compound & symmetry & theory & remark & result \\
\hline
rock-salt BaTe & Fm-3m & PET-OMAD-S (machine-learned potential) & - & isotropic shear modulus μ (Hill approximation) 15.68 GPa; E$_{VRH}$ 40.08 GPa; C$_{11}$ 72.89 GPa; C$_{12}$ 8.63 GPa; C$_{44}$ 9.27 GPa; ν$_H$ 0.278 \\
Cr-Pd-Ni compound CrPdNi$_4$ & F$\bar{4}$3m & PET-OMat-S (machine-learned potential) & not the ground state & isotropic shear modulus μ (Hill approximation) 83.65 GPa; E$_{VRH}$ 215.3 GPa; C$_{11}$ 259.9 GPa; C$_{12}$ 122.4 GPa; C$_{44}$ 95.33 GPa; ν$_H$ 0.287 \\
NaAlSnTeSe$_3$ & P1 & PET-OMat-S (machine-learned potential) & - & isotropic shear modulus μ (Hill approximation) 8.26 GPa; E$_{VRH}$ 21.27 GPa; highest zone-center phonon frequency of the computed cell 360.0 cm^-1; ΔE$_{mix}$ vs. I$\bar{4}$ NaAlSnSe$_4$ and I$\bar{4}$ NaAlSnTe$_4$ 1.237 meV atom⁻¹; ν$_H$ 0.288; longitudinal sound velocity v$_l$ (polycrystalline) 2.684 km/s \\
Lu$_2$InGaN$_4$ (lutetium indium gallium nitride) & Amm2 & PET-MAD-S 1.6+D3(BJ) (machine-learned potential) & - & isotropic shear modulus μ (Hill approximation) 42.21 GPa; E$_{VRH}$ 115.1 GPa; ν$_H$ 0.364; longitudinal sound velocity v$_l$ (polycrystalline) 4.868 km/s; speed of sound (shear waves, polycrystal) 2.254 km/s; Θ$_D$ (elastic) 308.2 K \\
yttrium niobate (YNbO$_4$) & I4$_1$/amd & PET-MAD-S 1.6 (machine-learned potential) & - & isotropic shear modulus μ (Hill approximation) 45.45 GPa; E$_{VRH}$ 122.3 GPa; C$_{11}$ 232.7 GPa; C$_{12}$ 70.46 GPa; C$_{13}$ 78.22 GPa; C$_{33}$ 268.9 GPa \\
HgGaSbTe & R3m & PET-MAD-S 1.6 (machine-learned potential) & - & isotropic shear modulus μ (Hill approximation) 19.15 GPa; E$_{VRH}$ 50.08 GPa; C$_{11}$ 68.38 GPa; C$_{12}$ 27.28 GPa; C$_{13}$ 28.23 GPa; C$_{33}$ 88.83 GPa \\
Rb$_2$AuI (rubidium gold iodide) & Fm$\bar{3}$m & SevenNet-l3i5 (machine-learned potential) & - & isotropic shear modulus μ (Hill approximation) 4.04 GPa; E$_{VRH}$ 11.07 GPa; C$_{11}$ 25.38 GPa; C$_{12}$ 8.77 GPa; C$_{44}$ 2.38 GPa; ν$_H$ 0.371 \\
RbCdP & P63/mmc & DFT-PBEsol & - & isotropic shear modulus μ (Hill approximation) 20.91 GPa; E$_{VRH}$ 51.65 GPa; C$_{11}$ 92.91 GPa; C$_{12}$ 34.54 GPa; C$_{13}$ 10.03 GPa \\